{"formula": "Al", "sg": "Fm3̄m, no. 225", "case": "randomly placed F atoms on Al sites, c = 2.9/100 per lattice site", "xc": "PBEsol", "remark": "many defects may have changed form on relaxing", "typical nearest-neighbor distance d(F–F) [Å]": 4.55, "typical distance d(F–Al) to the closest Al atom [Å]": 1.96, "typical nearest-neighbor distance d(Al–Al) [Å]": 2.80}